We ran WC on Ge6S3Se2Te (space group Cm) (remark: doubtful: it includes the strain energy of another functional's geometry) and found that its E_form is -0.27 eV per atom.
We ran rev-vdW-DF2 on intermetallic Mo4Ag (space group I4/m, tetragonal) (remark: doubtful: it includes the strain energy of another functional's geometry) and found that its E_form is 0.38 eV per atom.